First-principles data

CrFeRuGa (Imm2) was studied in DFT (r2SCAN), where its heat of formation equals -0.1 eV atom⁻¹.